CrMoN₂ in P3̄m1, No. 164 | PBEsol (remark: doubtful) | density of states within about 0.4 eV of the Fermi level 0.681 states/eV per atom
Ru₃RhAl₄ in Im3̄m, No. 229 | vdW-DF-cx | density of states within about 0.4 eV of the Fermi level 0.654 states/eV per atom
ThSc₃As₄ in Pm3̄m, No. 221, neutral Th vacancy, 32-atom supercell | PBEsol | density of states within about 0.4 eV of the Fermi level 0.262 states/eV per atom
HfTa2Ge6 in C222 | PBEsol | density of states within about 0.4 eV of the Fermi level 0.283 states/eV per atom
CrHf₂CN₂ in P3m1, No. 156, Pb on the Hf site (next to 3 C and 3 N), 25% Pb doping | revPBE | density of states within about 0.4 eV of the Fermi level 0.229 states/eV per atom | spin polarisation near the Fermi level 19.94 % | net spin moment of the cell 4.66 μB | largest spin moment on one atom 2.386 μB
C15 TiCo₂ in Fd3̄m, No. 227, Sc on the Ti site, 25% Sc doping | LDA | density of states within about 0.4 eV of the Fermi level 1.282 states/eV per atom
Ca₃La₃Pb₂ in R3̄m, No. 166 | PBE | density of states within about 0.4 eV of the Fermi level 0.855 states/eV per atom
Hf2InC MAX phase in P63/mmc, neutral C vacancy, 32-atom cell | LDA | density of states within about 0.4 eV of the Fermi level 0.350 states/eV per atom
TiNbC₂ in R3̄m, No. 166 | PBE | density of states within about 0.4 eV of the Fermi level 0.315 states/eV per atom
WHf₃Se₈ in Pmm2, No. 25, Bi on the Se site (site 4 of 4), site fraction 1/16 | r2SCAN | density of states within about 0.4 eV of the Fermi level 0.449 states/eV per atom
NbMoS₂Se₂ in P3m1, No. 156, As on the S site (next to 3 Mo), (0001)-oriented, in-plane biaxial strain of -0.8%, 1 of 8 sites doped | GFN1-xTB (tight binding) | density of states within about 0.4 eV of the Fermi level 0.655 states/eV per atom
GaAlNAs in R3m, No. 160, neutral N vacancy, 28-atom supercell | PBEsol | density of states within about 0.4 eV of the Fermi level 0.155 states/eV per atom
Ti2CS in P63/mmc, Co substituting for Ti, 1 in 16 | PBEsol | density of states within about 0.4 eV of the Fermi level 0.369 states/eV per atom | spin polarisation near the Fermi level -6.13 % | net spin moment of the cell 1.356 μB | largest spin moment on one atom 0.977 μB
Si₃C in P3m1, No. 156, N on the C site (site 1 of 3), 16.7% N doping | LDA | density of states within about 0.4 eV of the Fermi level 0.230 states/eV per atom
Ga₃PAsSb in P3m1, No. 156 | PBE | density of states within about 0.4 eV of the Fermi level 0.041 states/eV per atom
PtPdSe₄ in P2/m, No. 10, I on the Se site (next to 1 Pd and 2 Pt), site fraction 1/16 | LDA | density of states within about 0.4 eV of the Fermi level 0.388 states/eV per atom
Hf₂Zr₃NbN₆ in P3m1, No. 156 | PBEsol | density of states within about 0.4 eV of the Fermi level 0.283 states/eV per atom
Ni4GeSi3 in R3 | PBEsol | density of states within about 0.4 eV of the Fermi level 0.387 states/eV per atom
fcc Ni | PBE | density of states within about 0.4 eV of the Fermi level 1.549 states/eV per atom | spin polarisation near the Fermi level -67.98 % | largest spin moment on one atom 0.682 μB; vs observed: ordered moment 0.6 μB (fcc, for Ni, 0 K, neutron diffraction)
Fe3Al in Fm-3m, Sn substituting for Al, 12.5% Sn | PBEsol | density of states within about 0.4 eV of the Fermi level 0.957 states/eV per atom | spin polarisation near the Fermi level -25.99 % | net spin moment of the cell 46.34 μB | largest spin moment on one atom 2.401 μB
TiTaNbC₃ in P3m1, No. 156, Mo on the Ta site, site fraction 1/4 | r2SCAN | density of states within about 0.4 eV of the Fermi level 0.334 states/eV per atom
tetragonal CsO₂, Rb on the Cs site, site fraction 1/8 | PBE (remark: doubtful) | density of states within about 0.4 eV of the Fermi level 1.325 states/eV per atom
Pt₂SSe₂Te in Pm, No. 6, As on the Se site (site 1 of 2), site fraction 1/8 | PBE | density of states within about 0.4 eV of the Fermi level 0.286 states/eV per atom
HfZrS2Te2 in P3m1 | LDA | density of states within about 0.4 eV of the Fermi level 0.239 states/eV per atom